Q: What does r2SCAN give for F(O)–In(Ga) in beta-Ga2O3 (charge +1, on the Ga site with 6 O at 1.94 to 2.07 Å and the O site with 3 Ga at 1.84 to 1.94 Å) (remark: such values missed their lab check, which had only other elements)?
A: The initial-state shift in Ga 2p core-electron binding energy (ΔCEBE) from its perfect-crystal value, for a single atom 2.5 Å from the defect center is 0.75 eV and the initial-state shift in Ga 2p core-electron binding energy (ΔCEBE) from its perfect-crystal value, for a single atom 2.7 Å from the defect center is 0.98 eV.